Simulation summary

compound, system, theory, remark, segregation energy from its most stable site in bulk Mo (negative if bound) (most stable site) [eV]
Ni-decorated Σ9 (221)[1-10] symmetric tilt grain boundary in bcc Mo, 1.12 solute atoms per nm², RPBE, the same calculation in r2SCAN missed its lab check, -1.75